Crystal & Symmetry & Case & Method & Cleaving energy [J/m2] \\
\hline
ordered MoS1.5Te0.5 & P2/m, #10 & atomically thin sheet, 3 layers & r2SCAN+D3(BJ) & 0.48 \\
NbW4S10 & Cm, #8 & atomically thin sheet, 1 layer & r2SCAN+D3(BJ) & 0.49 \\
Bi3SbS2Te4 & Pm, #6 & atomically thin sheet, 1 layer & rVV10 & 0.42 \\
Hf4ZrS8Te2 & C2/m, #12 & atomically thin sheet, 2 layers & HSE06+D3 & 0.21 \\
WMo3Se4Te4 & Cm, #8 & atomically thin sheet, 3 layers & r2SCAN+D3(BJ) & 0.54 \\
AsP & P3m1 & sheet, 2 layers & r2SCAN+D3(BJ) & 0.33 \\
GaSF & Pnnm, #58 & atomically thin sheet, 2 layers & PET-OMat-S+D3(BJ) (machine-learned potential) & 0.37 \\
RhTeBr & P3m1 & sheet, 3 layers & PET-OMat-S+D3(BJ) (machine-learned potential) & 0.42 \\
ScSeCl & Pmmn, #59 & atomically thin sheet, 2 layers & HSE06+D3 & 0.19 \\
BiSeBr & P3m1 & sheet, 2 layers & PET-MAD-S 1.6+D3(BJ) (machine-learned potential) & 0.28 \\
HfVS2Se2 & Pm, #6 & atomically thin sheet, 1 layer & rVV10 & 0.43 \\
Bi2Se2Te & R3m & sheet, 2 layers & HSE06+D3 & 0.26 \\
RaGa2Br6 & R3 & sheet, 2 layers & rVV10 & 0.21 \\
SnMoSe4 & Cm, #8 & atomically thin sheet, 2 layers & r2SCAN+rVV10 & 0.38 \\
SiTe & C2 & sheet, 2 layers & r2SCAN+D3(BJ) & 0.26 \\
Nb2W2O11 & R-3m, #166 & atomically thin sheet, 2 layers & PET-OMat-S+D3(BJ) (machine-learned potential) & 0.42 \\